Simulation summary

Y6CrGe2S14 [P1, #1] | DFT-r2SCAN | ΔE_f: -1.76 eV/atom
CeHf2N4 [Cmcm, #63] | DFT-r2SCAN | ΔE_f: -1.82 eV/atom
Mn5As4 [I4/m] | DFT-r2SCAN | ΔE_f: -0.38 eV/atom
Mn2Ga2Sn [C2/m] | DFT-r2SCAN | ΔE_f: -0.02 eV/atom
Ag3BiF7 [Cm, #8] | DFT-r2SCAN | ΔE_f: -1.70 eV/atom
HfRh6Zn5 [Cmmm, #65] | DFT-r2SCAN | ΔE_f: -0.62 eV/atom
LaRh2Ga9 [P6/mmm] | DFT-r2SCAN | ΔE_f: -0.46 eV/atom
KNa4Cu3F12 [Im-3] | DFT-r2SCAN | ΔE_f: -2.39 eV/atom
FrTiTe2 [C2/c] | r2SCAN+rVV10 | ΔE_f: -1.06 eV/atom
Ca2Sc3Ge4 [Pnma, #62] | DFT-r2SCAN | ΔE_f: -0.89 eV/atom
Y5Mo2O12 [P21/m, #11] | r2SCAN+U | ΔE_f: -3.35 eV/atom
Ca3Ru2Ga9 [Immm, #71] | DFT-r2SCAN | ΔE_f: -0.47 eV/atom
Pd6BiSe2 [I4mm, #107] | DFT-r2SCAN | ΔE_f: -0.23 eV/atom
TbZnPO [R-3m] | DFT-r2SCAN | ΔE_f: -2.11 eV/atom
CsRb5O2 [Amm2, #38] | r2SCAN+rVV10 | ΔE_f: -0.85 eV/atom
CuP2O6 [C2/c, #15] | r2SCAN+U | ΔE_f: -2.05 eV/atom